DFT results

At the PBE level, Si substituting for Ga (site 3 of 3) in InGa3N4 in P3m1 (1 in 12) shows a length of lattice vector a of 3.290 Å, a unit-cell parameter c of 10.85 Å, a mean distance between the dopant and its 4 nearest neighbours of 1.825 Å and a relative change in mean atomic volume of -0.482 %.

At the PBE+SOC level, GeSi$_{3}$Ti$_{4}$ in No. 10 shows a mean density of states in a window of roughly ±0.4 eV centred on E$_{F}$ of 0.581 states/eV per atom.

According to PBE, the (001) surface of CoCu3 in C2/c (3.5 Å film) has a mean density of states in a window of roughly ±0.2 eV centred on E$_{F}$ of 0.851 states/eV per atom, a spin polarisation in the vicinity of the Fermi level of -69.13 % and a maximum local spin moment of 1.814 μ_B.

At the PBEsol level, Ba$_{2}$P(10$\bar{1}$1) in No. 166 (3.9 Å film) shows a γ$_{surf}$ of 0.4 J/m2.

At the HSE06@PBE level, AgF$_{2}$Li(100) in No. 31 (9.4 Å film) shows a theoretical bandgap energy of 2.8 eV.

At the PBEsol+U level, CrCs$_{2}$F$_{6}$K in No. 225 shows a maximum local spin moment of 2.472 μ_B.

According to optB86b-vdW, a neutral Sb interstitial in MnSb2Se4 in P-1 (28-atom cell) (remark: not the ground state; doubtful: the cell, or its vacuum, may be too small for this result) has a mean density of states in a window of roughly ±0.4 eV centred on E$_{F}$ of 0.177 states/eV per atom and a spin polarisation in the vicinity of the Fermi level of 52.07 %.

At the LDA level, NiAs-type platinum monobismuthide(11$\bar{2}$0) (4.3 Å film) shows a workfunction of 3.8 eV.

At the HSE06 level, CdTe$_{2}$Zn(110) in No. 122 (8.9 Å film) shows an EA of 3.2 eV.

At the HSE06@PBE level, the (010) surface of CdPbO2 in P21/m (4.0 Å film) shows a theoretical bandgap energy of 3.4 eV.

According to RPBE+D3, the neutral point defect $\mathrm{Vac_{Bi}}$ (site 3 of 3) in Bi$_{3}$SbTe$_{6}$ in No. 1 (30-atom cell) has a theoretical largest eigenvalue gap in the neighborhood of the Fermi level of 0.334 eV and a theoretical energy gap between occupied and unoccupied states of 0.000 eV.

At the PBE level, the (10-10) surface of alpha-NaS in P-62m (11.1 Å film) shows an ionization potential (IP) of 3.8 eV.

At the LDA level, GeSiZr$_{2}$(100) in No. 31 (5.7 Å film) (remark: doubtful: it includes the strain energy of another functional's geometry) shows a γ$_{surf}$ of 2.0 J/m2.

According to PBE, LiPd$_{2}$Tl in No. 139 has a length of lattice vector a of 4.183 Å and a unit-cell parameter c of 7.603 Å. In experiments on it, a = 4.137, c = 7.318 Å (ternary variant of Al3Ti type).

According to RPBE, the neutral point defect $\mathrm{Vac_{Hf}}$ (site 2 of 2) in Hf$_{3}$O$_{8}$Zr in No. 10 (24-atom cell, from the pure elements) (remark: doubtful: it includes the strain energy of another functional's geometry) has a formation energy of 16.4 eV.

At the rev-vdW-DF2 level, a sheet of Mo2ReS3Se3 in Cm (2 layers) shows a mean density of states in a window of roughly ±0.2 eV centred on E$_{F}$ of 0.624 states/eV per atom.